First-principles data

crystal  space group  case  theory  remark  surface energy [J/m²]
CoNiSi2  Pmm2  (110) surface, 8.6 Å film  DFT (PBE)  doubtful: it includes the strain energy of another functional's geometry  1.34